DFT results

We ran r2SCAN+U on MoVAlO6 (P42nm, No. 102) (at 300 kelvin) and found that its cutoff frequency for 50% of the phonon heat transport in 100 nm grains is 133 cm-1 and its cutoff frequency for 90% of the phonon heat transport in 100 nm grains is 307 cm-1.
When CrGaGeO6 (P42nm, No. 102) (at 600 kelvin) is calculated with r2SCAN+U, the cutoff frequency for 50% of the phonon heat transport in 100 nm grains is 121 cm-1 and the cutoff frequency for 90% of the phonon heat transport in 100 nm grains is 297 cm-1.
When YCaAsSe (R3m, No. 160) (at 300 kelvin) is calculated with r2SCAN+rVV10, the cutoff frequency for 50% of the phonon heat transport in 100 nm grains is 92 cm-1 and the cutoff frequency for 90% of the phonon heat transport in 100 nm grains is 151 cm-1.
When BeSeO3·H2O (P212121, No. 19) (at 300 kelvin) is calculated with DFT (r2SCAN), the cutoff frequency for 50% of the phonon heat transport in 100 nm grains is 54 cm-1 and the cutoff frequency for 90% of the phonon heat transport in 100 nm grains is 265 cm-1.
We ran r2SCAN+U on MnMgGe2O6 (C2/c, No. 15) (at 300 kelvin) and found that its cutoff frequency for 50% of the phonon heat transport in 100 nm grains is 87 cm-1 and its cutoff frequency for 90% of the phonon heat transport in 100 nm grains is 246 cm-1.
When indium(III) selenide (R-3c, No. 167) (at 600 kelvin) is calculated with r2SCAN+rVV10, the cutoff frequency for 50% of the phonon heat transport in 100 nm grains is 43 cm-1 and the cutoff frequency for 90% of the phonon heat transport in 100 nm grains is 121 cm-1.
We ran DFT (r2SCAN) on AlNdGe2O7 (P21/c, No. 14) (at 600 kelvin) and found that its cutoff frequency for 50% of the phonon heat transport in 100 nm grains is 66 cm-1 and its cutoff frequency for 90% of the phonon heat transport in 100 nm grains is 185 cm-1.
We ran r2SCAN+rVV10 on CrPSe3S (C2/m, No. 12) (at 600 kelvin) and found that its cutoff frequency for 50% of the phonon heat transport in 100 nm grains is 41 cm-1 and its cutoff frequency for 90% of the phonon heat transport in 100 nm grains is 131 cm-1.
We ran r2SCAN+rVV10 on Y2Cs3Br9 (R-3c, No. 167) (at 300 kelvin) and found that its cutoff frequency for 50% of the phonon heat transport in 100 nm grains is 26 cm-1 and its cutoff frequency for 90% of the phonon heat transport in 100 nm grains is 211 cm-1.
We ran DFT (r2SCAN) on Zr2Pd2GaSb (I-42d) (at 600 K) and found that its cutoff frequency for 50% of the phonon heat transport in 100 nm grains is 79 cm-1 and its cutoff frequency for 90% of the phonon heat transport in 100 nm grains is 141 cm-1.
We ran DFT (r2SCAN) on potassium bismuth tungstate (C2/c, No. 15) (at 600 kelvin) and found that its cutoff frequency for 50% of the phonon heat transport in 100 nm grains is 90 cm-1 and its cutoff frequency for 90% of the phonon heat transport in 100 nm grains is 725 cm-1.
We ran DFT (r2SCAN) on RhMn2Se4 (Cm, No. 8) (at 300 kelvin) and found that its cutoff frequency for 50% of the phonon heat transport in 100 nm grains is 53 cm-1 and its cutoff frequency for 90% of the phonon heat transport in 100 nm grains is 110 cm-1.
We ran DFT (r2SCAN) on SrPtTeO6 (P312) (at 300 K) and found that its cutoff frequency for 50% of the phonon heat transport in 100 nm grains is 81 cm-1 and its cutoff frequency for 90% of the phonon heat transport in 100 nm grains is 209 cm-1.
When P2Se (P21/m, No. 11) (at 600 kelvin) is calculated with r2SCAN+rVV10, the cutoff frequency for 50% of the phonon heat transport in 100 nm grains is 85 cm-1 and the cutoff frequency for 90% of the phonon heat transport in 100 nm grains is 211 cm-1.
When CdMg3O4 (Cmmm, No. 65) (at 300 kelvin) is calculated with DFT (r2SCAN), the cutoff frequency for 50% of the phonon heat transport in 100 nm grains is 130 cm-1 and the cutoff frequency for 90% of the phonon heat transport in 100 nm grains is 376 cm-1.
When scheelite lithium lutetium fluoride (at 600 kelvin) is calculated with DFT (r2SCAN), the cutoff frequency for 50% of the phonon heat transport in 100 nm grains is 54 cm-1 and the cutoff frequency for 90% of the phonon heat transport in 100 nm grains is 309 cm-1.